Computed values

Formula & System & Theory & Remark & Result \\
\hline
substitutional chlorine impurity (Cl_O) in amorphous InGaZnO₄ prepared by melt quenching at 3 K/ps & at the position of a host O atom formerly bound to Ga (1.89 Å), Ga (1.89 Å) and Ga (1.92 Å) & HISS & a learned potential made the glass; not checked against measurements; one site in one model; includes a lasting rearrangement of the glass & reaction energy ΔE for V_O (charge 0) + ½Cl₂ → filled site (charge +1) with EF at the conduction band minimum (negative if favourable) -1.89 eV; reaction energy ΔE for V_O (charge +2) + ½Cl₂ → filled site (charge +1) with EF at the conduction band minimum (negative if favourable) -0.99 eV \\
a-SiO₂ slab with 4.1 surface OH per nm² & reaction [C2H3O2]* + MoOF4 → F* + [C2H3O2]MoOF3 at a full inhibitor layer of acetic acid (bound by AcOH + OH* → C2H3O2* + H2O; 3.4 per nm²), less one molecule per cell,, 1.45 nm² surface unit cell, gas-phase pressure of 10 Pa & transition-state theory on rev-vdW-DF2//r2SCAN+rVV10 & not checked against measurements; from a constrained structure, not a true saddle; one patch of a glass that a learned potential made; the slab has a lower form; with estimated vibrations & kB T² d ln k/dT for the reaction from the adsorbed state at 400 °C 0.66 eV; lg(k/s⁻¹) for the reaction starting from the adsorbed state, 400 °C 8.3; log10 of the rate constant of the reverse reaction in s⁻¹ at 400 °C 7.9; log10 of the fraction of impinging molecules that react at 400 °C -3.5 \\